Computed values

Cd6SeTe5 (P3m1), neutral Se-on-Te antisite (site 1 of 5), 36-atom cell by r2SCAN meta-GGA → calculated largest E<sub>g</sub> near the Fermi energy 0.851 eV, calculated ε(lowest unoccupied) − ε(highest occupied) 0.851 eV
ZnTe (P6<sub>4</sub>22), mercury dopant on a zinc site, 8.33% Hg doping by SCAN+rVV10 → calculated largest E<sub>g</sub> near the Fermi energy 0.412 eV, calculated ε(lowest unoccupied) − ε(highest occupied) 0.412 eV [experiment: undoped ZnTe (cubic, F-43m): band gap = 2.28 eV (300 K, direct)]
RbGaPH (P3m1), neutral rubidium vacancy, cell size N<sub>atoms</sub> = 36 by HSE06 hybrid DFT → calculated largest E<sub>g</sub> near the Fermi energy 2.587 eV, calculated ε(lowest unoccupied) − ε(highest occupied) 0.000 eV
LiOH (P4/nmm), neutral oxygen vacancy, cell size N<sub>atoms</sub> = 24 by N12 → calculated largest E<sub>g</sub> near the Fermi energy 4.385 eV, calculated ε(lowest unoccupied) − ε(highest occupied) 4.385 eV
Ti2VO6 (P42/mnm), neutral H interstitial, 36-atom cell by HSE06 hybrid DFT (remark: doubtful) → calculated largest E<sub>g</sub> near the Fermi energy 1.771 eV
Cr<sub>3</sub>AgO<sub>8</sub> (P-1), neutral chromium vacancy (4-fold site), cell size N<sub>atoms</sub> = 36 by HSE06 hybrid DFT (remark: doubtful) → calculated largest E<sub>g</sub> near the Fermi energy 1.196 eV, calculated ε(lowest unoccupied) − ε(highest occupied) 1.196 eV, total magnetic moment per cell 3 μB, largest on-site spin moment 1.754 μB
CrSbSe (P2<sub>1</sub>3) by r2SCAN0 → calculated largest E<sub>g</sub> near the Fermi energy 1.733 eV, calculated ε(lowest unoccupied) − ε(highest occupied) 1.733 eV, largest on-site spin moment 3.358 μB
Li<sub>2</sub>TiO<sub>3</sub> (C2/c), neutral antisite lithium on the titanium sublattice, cell size N<sub>atoms</sub> = 36 by DFT-LDA → calculated largest E<sub>g</sub> near the Fermi energy 2.331 eV, calculated ε(lowest unoccupied) − ε(highest occupied) 0.000 eV
Cs2SrCdCl6 (Fm-3m), neutral Cd-on-Sr antisite, 40-atom cell by DFT (PBEsol) → calculated largest E<sub>g</sub> near the Fermi energy 3.230 eV, calculated ε(lowest unoccupied) − ε(highest occupied) 3.230 eV
BaVSnF<sub>6</sub> (P1), neutral native tin interstitial, cell size N<sub>atoms</sub> = 27 by HSE06 hybrid DFT (remark: doubtful) → calculated largest E<sub>g</sub> near the Fermi energy 1.314 eV
ordered Cd<sub>0.5</sub>Zn<sub>0.5</sub>Te (R3m), aluminum dopant on a cadmium site, 1/7 substitution by r2SCAN meta-GGA → calculated largest E<sub>g</sub> near the Fermi energy 1.303 eV, calculated ε(lowest unoccupied) − ε(highest occupied) 0.000 eV
cubic BaSnO<sub>3</sub>, rhodium dopant on a tin site, 1/8 substitution by HSE06 hybrid DFT (remark: doubtful) → calculated largest E<sub>g</sub> near the Fermi energy 1.705 eV [experiment: undoped BaSnO3 (perovskite, Pm-3m): band gap = 3.2 eV]
Cu2Ga2STe3 (C2), Ag substituting for Cu, 1 in 8 by r2SCAN meta-GGA → calculated largest E<sub>g</sub> near the Fermi energy 0.743 eV, calculated ε(lowest unoccupied) − ε(highest occupied) 0.743 eV
Ga<sub>2</sub>BP<sub>3</sub> (P3m1) by HSE06 hybrid DFT → calculated largest E<sub>g</sub> near the Fermi energy 1.617 eV, calculated ε(lowest unoccupied) − ε(highest occupied) 1.617 eV
ordered In<sub>0.125</sub>Ga<sub>0.875</sub>P (Amm2), neutral gallium vacancy (site 4 of 4), cell size N<sub>atoms</sub> = 32 by HSE06 hybrid DFT → calculated largest E<sub>g</sub> near the Fermi energy 1.547 eV, calculated ε(lowest unoccupied) − ε(highest occupied) 0.000 eV
Zn8SeTe7 (Pmm2), Al substituting for Zn (site 5 of 6), 1 in 16 by r2SCAN meta-GGA → calculated largest E<sub>g</sub> near the Fermi energy 1.560 eV, calculated ε(lowest unoccupied) − ε(highest occupied) 0.000 eV